| formula | symmetry | system | functional | remark | result |
|---|---|---|---|---|---|
| Pb5Sn2Si | Pmm2 | - | LAK | - | DOS within ~0.2 eV of EF 0.197 states/eV per atom |
| ordered Ba0.75Sr0.25Mg | P4/mmm | +1.5% uniaxial strain along [001] | HSE06 | - | DOS within ~0.2 eV of EF 0.678 states/eV per atom |
| MoNb2Te6 | C2/m | - | TM | doubtful | DOS within ~0.2 eV of EF 0.343 states/eV per atom |
| CoCd6 | R-3 | - | r2SCAN | doubtful: the cell isn't fully relaxed | DOS within ~0.2 eV of EF 0.418 states/eV per atom; spin polarization near EF -38.17 %; maximum local spin moment 1.847 Bohr magnetons |